Simulation summary

* Li₂PbO₃ (lithium metaplumbate) (space group Cmc2₁, No. 36), lattice fixed to that of Li₂GeO₃: DFT-LDA computed VBM–CBM gap 0.93 eV
* MgBeO₂ (space group P3m1, No. 156), ε_[11̄00] = +0.5%, uniaxial: HSE06@PBE computed VBM–CBM gap 6.28 eV